formula; system; method; remark; interstitial segregation energy from bulk IrAl at the lowest-energy segregation site (negative if exothermic) [eV]
N in an interstitial site of the Σ3 (112)[1-10] symmetrical tilt boundary in CsCl-structured IrAl; Γ = 1/0.88 atoms/nm²; r2SCAN; not checked against measurements; -1.93